DFT results

crystal  space group  theory  remark  density of states within about 0.2 eV of the Fermi level [states/eV per atom]  spin polarisation near the Fermi level [%]  largest spin moment on one atom [μB]  measured
CrPbO$_3$  No. 221  DFT-r2SCAN  not the ground state  0.498  99.94  2.194  ordered moment = 1.9 μB (perovskite, for Cr, neutron diffraction)